DFT results

r²SCAN run on N in Cu at 650 K finished: GB segregation free energy = -0.598 eV, strongest segregation energy = -0.872 eV, excess volume per solute atom = 9.88 Å³